Calculated properties

Calculations on gaseous S3⁺ (doublet, rearranged, cation of: trisulfur) with ωB97X-D3(BJ) yield a shortest S-S distance of 1.942 Å and a S-S-S angle of 62 degrees.